First-principles data

| formula | method | calculated band gap E_g [eV] | experiment |
|---|---|---|---|
| B1 BaSe | r2SCAN0 | 3.7 | band gap = 3.7 eV |